First-principles data

1. ordered Mg0.5Cd0.5Te0.25S0.75 [No. 6]: DFT (PBEsol) (remark: doubtful: it relaxed to a cell whose proportions differ from the given one's by over 8%) total (electronic + ionic) dielectric constant 8
2. ordered Mg0.25Zn0.75GeO3 [No. 5]: DFT (PBEsol) total (electronic + ionic) dielectric constant 11
3. AlZn2SbSO5 [P1], on the lattice of ScZn2SbSO5: DFT (r2SCAN) (remark: doubtful) total (electronic + ionic) dielectric constant 22
4. B1 Ga3 P4 [No. 160], uniaxially strained by +1% along [0001]: DFT (r2SCAN) (remark: doubtful) total (electronic + ionic) dielectric constant 11